Simulation summary

With AM05, we obtain for Fe2Co (I4/mmm) (at 16 GPa) an electronic density of states near the Fermi level (within about 0.2 eV) of 0.662 states/eV per atom, a ⟨v_F⟩ of 4.061 10⁵ m/s, a near-E_F spin polarization of -29.84 % and a maximum site-projected spin moment of 2.471 μB.